Simulation summary

- one N atom replacing one O atom in a-InGaZnO4 cooled at a rate of 270 K ps⁻¹, O site, original bond lengths Ga–O 1.84 Å, Zn–O 1.98 and 2.15 Å, In–O 2.20 Å, EF at the CBM, referenced to ½N2 and ½O2: HSE06 (remark: a learned potential made the glass; not checked against measurements, and a related check on crystals missed; a single hole may be bound too weakly; one site in one model) E_f (q = 0) 4.73 eV